Calculated properties

At the r2SCAN-D4/SMD//B3LYP-D4 level, the aqueous oxidation of the Ge-Ge bond of Ge(GeH3)(OH)2-GeH3 (a cluster model of germanium) by peracetic acid (3 further explicit waters, etchant at 1 mol/L, multistep oxidation) (remark: this method missed its lab check) shows a reactant-complex free energy at 25 °C, referenced to the free reactants of 10.9 kJ/mol, a Gibbs activation energy ΔG‡ of TS1 measured from the separate reactants (2 H transfers with formation of the Ge-O bond, 25 °C) of 58.0 kJ/mol, a Gibbs free energy change for forming the intermediate adduct from the separated reactants at 25 °C of 52.8 kJ/mol, a ΔG‡ of TS2 measured from the separated reactants at 25 °C (Ge–O formation with Ge–Ge and O–O scission) of 62.0 kJ/mol and a ΔG of the product complex vs. separated reactants (25 °C) of -360.6 kJ/mol. According to PBE0-D3(BJ)//ωB97X-D3(BJ), the gas-phase dissociative ionization e⁻ + SiCpCl → SiCp⁺ + Cl + 2 e⁻ (remark: not checked against measurements) has a thermodynamic energy threshold E_thr at 0 K of 9.48 eV. According to GGA-PBEsol, V,N-codoped polar orthorhombic Hf₀.₅Zr₀.₅O₂ (Pca2₁) with V on 12.5% of cation sites and N on 6.25% of anion sites (zero pressure, single Hf₁₄Zr₁₄V₄O₆₀N₄ SQS realization, lowest switching path found with all atoms free to move independently, 32 f.u.) (remark: not checked against measurements) has an energy barrier to polarisation reversal, ΔEb of 43.9 meV per formula unit. According to CCSD(T)//ωB97X-D3(BJ), the gas-phase dissociative ionization e⁻ + Rh(OMe)2 → Rh(OMe)⁺ (rearranged) + OCH3 + 2 e⁻ (remark: not checked against measurements) has a thermodynamic energy threshold E_thr at 0 K of 10.25 eV. According to HSE06 on r2SCAN+rVV10 geometries, the AbbA CbA structure of the antiparallel (AP) bilayer with ZrS₂ above GaSe (sites labeled bottom to top, uppercase for anions and lowercase for cations, strained to the same lattice parameter) (remark: not checked against measurements) has an E_VBM − E_vac (top-side vacuum, k at 0.17 of Γ→K) of -6.288 eV, a VBM weight on layer 1 from the bottom of 91 %, a VBM weight on layer 2 from the bottom of 9 %, a CBM energy at the M point referenced to the top-surface vacuum level of -5.051 eV, a share of the CBM partial charge density in layer 1 from the bottom of 1 % and a share of the CBM partial charge density in layer 2 from the bottom of 99 %. At the r²SCAN level, an O atom (bonded to 2 In and 1 Ga; 3.26 Å from the defect) at interstitial H (charge +1; as a hydroxyl; nearest metals In at 2.6 Å, In at 2.6 Å, In at 2.8 Å, Ga at 3.3 Å and In at 3.3 Å) in amorphous InGaZnO4 (remark: not checked against measurements; a learned potential made the glass; without the cell's charged background, about 0.2 eV higher per unit of positive charge; with the core hole its sign may differ) shows an initial-state chemical shift of the O 1s binding energy from its mean in the defect-free film of -0.15 eV and an O 1s BE shift (initial state only, same atom, defective minus pristine) of 0.19 eV. According to GGA-PBEsol, the Si-terminated fluorite CoSi2(111) / 4 atomic planes of bcc Mo(110) / Si-terminated fluorite CoSi2(111) junction (layers given from bottom to top, coincidence supercell of 8:15:8 surface cells, strain ≤ 3%, close-packed directions rotated by 5° then 5° from one crystal to the next, both leads in the same orientation) (remark: the same calculation in r2SCAN missed its lab check; an idealized interface) has a work of adhesion per unit area between molybdenum and the upper CoSi₂ crystal of 3.85 J/m2. At the transition-state theory on r2SCAN+rVV10 level, bis(tert-butylimido)bis(dimethylamido)molybdenum adsorbed on a full inhibitor layer of butanethiol (bound by BuSH → C4H9* + S* + ½ H2; 2.7 per nm²), less one molecule per cell, on bare (110) face of tungsten (supercell area of 1.48 nm²) (remark: not checked against measurements; with estimated vibrations) shows a kB T² d ln k_des/dT for molecular desorption at 250 °C of 0.97 eV, a log10(ν_des / s⁻¹) for desorption of the intact molecule at 250 °C of 19.7, a log10 k_des (k_des in s⁻¹) for desorption of the intact molecule at 150 °C of 8.2, a log10 k_des (k_des in s⁻¹) for desorption of the intact molecule at 250 °C of 10.4 and a log10 k_des (k_des in s⁻¹) for desorption of the intact molecule at 350 °C of 11.9. At the transition-state theory on rev-vdW-DF2//r2SCAN+rVV10 level, bis(ethylcyclopentadienyl)ruthenium adsorbed on amorphous WO₃ surface bearing 4.1 OH groups per square nanometer, a model of the native oxide on W metal (supercell area of 1.46 nm²) (remark: not checked against measurements; one patch of a glass that a learned potential made) shows a kB T² d ln k_des/dT for molecular desorption at 250 °C of 0.85 eV, a log10 k_des (k_des in s⁻¹) for desorption of the intact molecule at 150 °C of 7.7, a log10 k_des (k_des in s⁻¹) for desorption of the intact molecule at 250 °C of 9.7, a log10 k_des (k_des in s⁻¹) for desorption of the intact molecule at 350 °C of 11.0 and a log10 k_des (k_des in s⁻¹) for desorption of the intact molecule at 450 °C of 11.9. At the ωB97M-V//ωB97X-D3(BJ) level, the gas-phase dissociation IrCp(CO)(PMe3)⁻ → Ir(CO)(PMe3)⁻ + Cp (remark: not checked against measurements; the ion is at best metastable; a dipole-bound anion wouldn't show in this basis) shows a ΔE of dissociation at 0 K of 2.85 eV. According to ωB97M-V//ωB97X-D3(BJ), the gas-phase dissociation InMe2Et⁻ → InMe2 + C2H5⁻ (remark: not checked against measurements) has a ΔE of dissociation at 0 K of 2.97 eV. According to scalar-relativistic r2SCAN, an isolated neutral Na–Cs atom pair (lowest-energy electronic state found) has a highest occupied one-electron energy level at an internuclear separation of 0.2 Å of -3.22 eV, a highest occupied one-electron energy level at an internuclear separation of 0.25 Å of -3.80 eV, a highest occupied one-electron energy level at an internuclear separation of 0.3 Å of -3.78 eV, a highest occupied one-electron energy level at an internuclear separation of 0.4 Å of -1.85 eV, a highest occupied one-electron energy level at an internuclear separation of 0.45 Å of -2.95 eV and a highest occupied one-electron energy level at an internuclear separation of 0.5 Å of -2.76 eV. At the rev-vdW-DF2 level, the reaction Al(CH3CH(CH2)CH3)3* → Al(CH3CH(CH2)CH3)2* + CH3CH(CH2)CH3* on Al-terminated θ-CuAl2(001) precovered with 1.1 acac per nm² (1.83 nm² cell, acac: acetylacetonate) (remark: the barrier may be too high, as the path starts above the reactants' lowest state; the layer rearranges into a higher form than its reference, and a lower one may exist) shows a breaking Al-C bond distance at the TS of 2.66 Å, a ν_imag of the transition state (magnitude, slab frozen) of 48 cm^-1, a net adsorbate charge at the transition state from Bader analysis of -0.65 e and an E_ZPE(TS) − E_ZPE(IS) of 0.00 eV. At the r2SCAN-D4//ωB97X-D3(BJ) level, the gas-phase ion-pair formation e⁻ + ZrF4(AsH3) → ZrF4⁻ + AsH3⁺ + e⁻ (remark: not checked against measurements) shows a thermodynamic energy threshold E_thr at 0 K of 9.41 eV. At the r2SCAN+rVV10 level, the reaction Ru(tmm)(CO)3 → Ru(tmm)(CO)2* + CO* (Ru(tmm)(CO)3 = tricarbonyl(trimethylenemethane)ruthenium) at a full inhibitor layer of N,N-dimethylaniline (bound by PhNMe2 → C8H10N* + ½ H2; 2.2 per nm²) on bare TiN(100) (1.78 nm² cell) (remark: not checked against measurements; its electronic state is in doubt) shows an Ea from the adsorbed state of 1.98 eV. At the HSE06 (partly with r2SCAN force constants) + T-matrix and Boltzmann transport level, Si-site Be in zinc-blende GeSi (ordered host, 1×10²⁰ defects per cm³ in charge state -2, excluding free-carrier scattering) (remark: the same calculation in r2SCAN missed its lab check on dopants that give free carriers; the change in the bonds probably reaches beyond the atoms calculated; the real, disordered material conducts heat much less well) shows an average phonon-defect relaxation rate 1/τ at 0.5 THz, force-constant change only of 0.0034 ns⁻¹, an average phonon-defect relaxation rate 1/τ at 1 THz, force-constant change only of 0.056 ns⁻¹, an average phonon-defect relaxation rate 1/τ at 1.5 THz, force-constant change only of 0.32 ns⁻¹, an average phonon-defect relaxation rate 1/τ at 2 THz, force-constant change only of 1.4 ns⁻¹, an average phonon-defect relaxation rate 1/τ at 3 THz, force-constant change only of 18 ns⁻¹ and an average phonon-defect relaxation rate 1/τ at 4 THz, force-constant change only of 16 ns⁻¹. At the RPBE on rescaled r2SCAN geometries level, an unsupported (111) film with a thickness of 1.78 nm, made of Ir [Fm3̄m, No. 225] (8 layers of atoms, upper face decorated with ordered hydrogen adatoms (7.8 nm⁻²), J ∥ [101̄], T = 300 K) (remark: not checked against measurements) shows a ballistic conductance per width G/W at -0.2 eV relative to the Fermi level of 34.0 G₀/nm, a ballistic conductance per width G/W at -0.1 eV relative to the Fermi level of 33.1 G₀/nm, a ballistic conductance per width G/W at +0.1 eV relative to the Fermi level of 31.7 G₀/nm and a ballistic conductance per width G/W at +0.2 eV relative to the Fermi level of 33.6 G₀/nm. According to ωB97M-V//ωB97X-D3(BJ), gaseous BH2(NHtBu) (name: (tert-butylamino)borane) has a vertical ionization potential of 9.87 eV. At the rev-vdW-DF2 level, adsorbed cyclo[C(CH₂CH₃)CH₂CH₂CH₂CH] on the Si-terminated NiSi₂(111) surface shows a shortest interfacial C–Si bond, adsorbate C to surface Si of 1.96 Å and a maximum C–C bond distance in the adsorbate of 1.61 Å. At the ωB97M-V/SMD//B3LYP-D4 level, the aqueous cleavage of the Ge-Si bond of GeH-Si at a corner of a ten-atom cage cut from silicon and capped with H, as on a (111) face, with Si elsewhere (a cluster model of SiGe) by water (adduct-free direct route in pure H₂O, 3 explicit waters in addition to the reactants) (remark: this method missed its lab check; ωB97M-V's barriers for Ge and SiGe are far above those from measured etch rates) shows an electronic part (gas phase) of the Gibbs activation barrier at 25 °C of 175.2 kJ/mol, a contribution of implicit solvation to the free energy of activation at 25 °C of -23.7 kJ/mol, a zero-point energy contribution to the Gibbs free energy of activation at 25 °C of 1.0 kJ/mol, a thermal enthalpy part of the Gibbs energy barrier at 25 °C of 1.5 kJ/mol and a −TΔS‡ at 25 °C of 41.3 kJ/mol. According to ωB97M-V/SMD//B3LYP-D4 with no outer waters, [Pt(OH)₅(H₂O)]⁻ dissolved in water (singlet octahedral complex) has a smallest WBI between Pt and coordinated OH⁻ of 0.45, a WBI_max(Pt–OH) of 0.60 and a Pt–OH₂ bond order (Wiberg) of 0.27. At the scalar-relativistic r2SCAN level, an isolated neutral Br–Os atom pair (stationary Br atom bombarded by Os at the stated lab energy, classical treatment, repulsive wall only, lowest state found) (remark: not checked against measurements) shows a Sn(E = 338 eV) of 681 eV Å², a Sn(E = 1014 eV) of 1340 eV Å², a Sn(E = 3381 eV) of 2530 eV Å² and a Sn(E = 10142 eV) of 4220 eV Å². According to LDA on rescaled PBEsol geometries, the A-type step on the (111) surface of CoSi₂ (fluorite-type, no reconstruction, one-trilayer-high step from the (335) vicinal surface, 11.9 Å wide terraces with full Si-Co-Si termination, edge termination ranked third in stability by PBEsol at the midpoint of the chemical potential range, minimum coordination number 4 (on Co), Si-deficient by 1 atom per period with respect to the crystal and its terraces) (remark: such dipoles came out smaller than the few measured ones) has a step-induced dipole moment μ per edge repeat (μ > 0 lowers the work function) of 0.526 D. According to transition-state theory on optB88-vdW//r2SCAN+rVV10, the reaction [CH3O3S]* + MoCl5 → Cl* + [CH3O3S]MoCl4* at a full inhibitor layer of methanesulfonic acid (bound by MeSO3H → CH3SO3* + ½ H2; 5.9 per nm²), less one molecule per cell, on bare (110) face of molybdenum (at a gas pressure of 10 Pa, in a 1.54 nm² simulation cell) (remark: not checked against measurements; each molecule is taken to wait as the bound ion; from a constrained structure, not a true saddle; the reference layer relaxed to a lower form; the top may be a constrained point on the way into the layer; with estimated vibrations) has a log10(k_rev/s⁻¹) at 400 °C of 6.8. According to HSE06 on r2SCAN geometries, an O atom (bonded to 3 Ga; 3.77 Å from the defect) at interstitial H (charge -1; as a hydroxyl; nearest metals Ga at 2.4 Å, Zn at 2.5 Å, In at 3.1 Å, Ga at 3.4 Å and Zn at 3.7 Å) in amorphous In-Ga-Zn oxide (In:Ga:Zn = 1:3:2) (remark: such values missed their lab check; a learned potential made the glass; it may ionize in a larger cell; metals trap two of the electrons, and in HSE06 such forms are almost never as stable as charge +1) has a ¹⁷O NMR quadrupolar coupling parameter C_Q of 6.07 MHz. According to rev-vdW-DF2, the reaction HCl* → Cl* + H* on Si-terminated C54-TiSi2(111) precovered with 7.3 Cl per nm² (A = 1.36 nm²) (remark: the layer has a lower arrangement that the search missed; the surface itself rearranges; counts from the reactant's rearranged layer; the top may be too high, as its layer is in a higher form than the reactant's; may include a further rebuilding of the surface) has a breaking Cl-H bond distance at the TS of 1.42 Å, a ν_imag of the transition state (magnitude, slab frozen) of 109 cm^-1, a net adsorbate charge at the transition state from Bader analysis of -0.18 e and an E_ZPE(TS) − E_ZPE(IS) of -0.05 eV. At the r2SCAN+rVV10 level, non-polar orthorhombic (Pbcn) HfO2 with uncompensated vacancies on 3.12% of the O sites (Hf₃₂O₆₂ cell at its equilibrium lattice parameters) shows a mean net Bader charge of Hf of 2.66 e and a mean net Bader charge of O of -1.37 e. According to PBE0-D3(BJ)//ωB97X-D3(BJ), the gas-phase DEA reaction RhFCl + e⁻ → RhCl + F⁻ (remark: not checked against measurements) has a thermodynamic energy threshold E_thr at 0 K of 0.73 eV. According to r2SCAN+rVV10, a pseudomorphic Ag film on Au(100) (2 ML film) has a vacuum level relative to the Fermi level of 4.22 eV, a d_min between first-ML atoms and substrate Au of 2.89 Å, a Bader atomic charge averaged over the first layer of 0.14 e, an abs(μ_spin) per atom (Hirshfeld, top layer) of 0.00 μB and a d-band center of the topmost atomic layer (EF = 0) of -4.33 eV. According to r²SCAN, Si-site As in alpha-quartz SiO₂ has a QTAIM charge of the As atom with the defect in the +1 charge state of 2.99 e, a QTAIM charge of the As atom with the defect in the 0 charge state of 2.31 e and a QTAIM charge of the As atom with the defect in the -1 charge state of 1.90 e. At the LAK on r2SCAN geometries level, a Zn atom (bonded to 4 O; 3.30 Å from the defect) at an O vacancy (charge +2; the missing O was bonded to 1 In and 3 Zn; nearest metals Zn at 2.2 Å, Zn at 2.6 Å, In at 2.7 Å, Zn at 2.7 Å and Zn at 3.3 Å) in amorphous phase of In-Ga-Zn-O with 3:1:1 cation stoichiometry (remark: such values missed their lab check; a learned potential made the glass) shows a nuclear quadrupole coupling constant C_Q of ⁶⁷Zn of -16.3 MHz. According to HSE06 (relaxed in HSE06), a V_O filled by one H in amorphous In-Zn-O, In:Zn = 1:3 (sample of 19 electron-trapping sites, Fermi energy at the conduction band edge) (remark: a learned potential made the glass; not checked against measurements) has a fraction of sites with stable charge state +1 of 100 %.